Computed values

1. AgSe6Br2 (P-1): r²SCAN+rVV10 ⟨V_Bader⟩(Ag) 18.5 Å³, ⟨V_Bader⟩(Se) 26.1 Å³, ⟨V_Bader⟩(Br) 32.4 Å³
2. CaAg2InF8 (P2/m): DFT (r2SCAN) ⟨V_Bader⟩(Ag) 16.2 Å³, ⟨V_Bader⟩(Ca) 11.6 Å³, ⟨V_Bader⟩(In) 11.1 Å³, ⟨V_Bader⟩(F) 13.1 Å³
3. Ti2MnRh (Fm-3m): DFT (r2SCAN) ⟨V_Bader⟩(Ti) 9.5 Å³, ⟨V_Bader⟩(Mn) 15.2 Å³, ⟨V_Bader⟩(Rh) 21.1 Å³
4. Au4Sb (Imma): DFT (r2SCAN) ⟨V_Bader⟩(Au) 19.2 Å³, ⟨V_Bader⟩(Sb) 20.1 Å³
5. Ca8AgZn2 (C2/m): DFT (r2SCAN) ⟨V_Bader⟩(Ca) 20.3 Å³, ⟨V_Bader⟩(Ag) 66.8 Å³, ⟨V_Bader⟩(Zn) 62.0 Å³
6. C16H13ClFN3O2S (P-1): r²SCAN+rVV10 ⟨V_Bader⟩(F) 16.6 Å³
7. SrPd2Sb (Pnma): DFT (r2SCAN) ⟨V_Bader⟩(Sr) 19.0 Å³, ⟨V_Bader⟩(Pd) 23.1 Å³, ⟨V_Bader⟩(Sb) 24.9 Å³
8. BaPtCuAl5 (Imm2): DFT (r2SCAN) ⟨V_Bader⟩(Ba) 25.4 Å³, ⟨V_Bader⟩(Pt) 38.5 Å³, ⟨V_Bader⟩(Cu) 27.0 Å³, ⟨V_Bader⟩(Al) 12.7 Å³